DFT results

[r²SCAN] manganese gallium germanide (MnGaGe) in P4/nmm, Cu_Ga defect, substitution level 1/8: density of states within about 0.4 eV of the Fermi level = 0.338 states/eV per atom, spin polarisation near the Fermi level = 15.68 %, net spin moment of the cell = 16.92 μB, largest spin moment on one atom = 2.320 μB
[LDA] GaBP2 in P-4m2: theoretical gap between filled and empty levels = 0.124 eV